First-principles data

Formula	Symmetry	Case	Theory	Remark	Magnetic moment [Bohr magnetons per atom]
monoclinic Co2FeNi6	#12	-	BLYP	-	1.09
orthorhombic MnPb4	#69	ε_biax = -1% in the (001) plane	PBEsol	not the ground state	0.00
C10H2CuF12O4	P-1	-	r2SCAN+D3(BJ)	-	0.03
cubic Mn6FeGaC2	#225	-	vdW-DF-cx	-	1.43
tetragonal Sc2ZrCo3	#123	-	HSE06	doubtful	0.24
rhombohedral MgVN2	#166	antiferromagnetic order between adjacent (0001) planes	HISS	-	0.00
monoclinic MgAg2MnO4	#10	ε_biax = -1.5% in the (001) plane	N12	-	0.38
tetragonal Ta2Pt9Ni	#123	-	rMGGAC	-	0.12
AlB2-type CrB2	P6/mmm	+1% uniaxial strain along [0001]	PBEsol	-	0.00
orthorhombic MnFe2Pb3	#65	-	LDA	-	0.87
rhombohedral Fe2Mn2Pd3	#160	-	r²SCAN	not the ground state	2.08
CuCo2CrO4	C2/m	-	PBEsol	-	0.53
TaMoCo4Al2	P4/mmm	-0.75% biaxial strain in the (001) plane	PBEsol	-	0.54
tetragonal Gd3Co2Zn	#123	in the unit cell of Lu3Co2Zn	r²SCAN	-	3.81
tetragonal Co2Al2Cu3	#107	-	r²SCAN	-	0.33
monoclinic Ru2Pt2PdMn2Ni	#12	-	N12	-	0.72
trigonal Ba3SrFe2S9	#156	-	PBEsol	not the ground state	0.00
MgPt2Ni	P4/mmm	spins ferromagnetic	PBEsol	-	0.19
orthorhombic Fe2NiSn3	#65	-	BEEF-vdW	-	0.53
rhombohedral Mo7Co	#166	-	PBEsol	not the ground state	0.25
1T-Gd2CCl2	-	-	rVV10	-	2.80
cubic HoMg2	#227	-	PBEsol	-	1.17
trigonal SrFeCr2O8	#164	uniaxially strained by +2% along [11-20]	optB88-vdW+U	-	0.33
MoAu5	P2/m	-	r²SCAN	-	0.00